{"formula": "orthorhombic Li4Mn2As3", "sg": "Imm2", "xc": "DFT (r2SCAN)", "volume [Å³ per atom]": 18.2}
{"formula": "trigonal Cs2WO3S", "sg": "P-3", "xc": "DFT (r2SCAN)", "volume [Å³ per atom]": 27.0}
{"formula": "CsKSb", "sg": "P63/mmc", "xc": "r2SCAN+rVV10", "volume [Å³ per atom]": 40.6}
{"formula": "Ti4Ge2N7", "sg": "R-3m", "xc": "r2SCAN+rVV10", "volume [Å³ per atom]": 10.4}
{"formula": "CaZn7O8", "sg": "P3m1", "xc": "DFT (r2SCAN)", "volume [Å³ per atom]": 12.4}
{"formula": "AuBTe2", "sg": "I-42d", "xc": "HSE06+D3", "volume [Å³ per atom]": 22.6}
{"formula": "α-LiSiON", "xc": "DFT (r2SCAN)", "volume [Å³ per atom]": 9.8}
{"formula": "Ta4ReSi3", "sg": "I4/mcm", "xc": "DFT (PBEsol)", "volume [Å³ per atom]": 15.1}